Formula; Symmetry; Case; Theory; Result
hexagonal Zr4InGeN2; P-6m2; (11-20) surface, 4.9 Å thick film; HSE06; DOS near EF (about ±0.2 eV) 0.538 states/eV per atom
TiIr2Co3Al2; P-4m2; -; LDA; "DOS near EF (about ±0.4 eV) 0.892 states/eV per atom; spin polarization near the Fermi level -45.82 %; highest spin moment of any atom 1.486 Bohr magnetons"